With DFT-LDA, we obtain for the (010) TiMo3 surface in Cmmm (4.5 Å thick layer) a work function of 4.98 eV.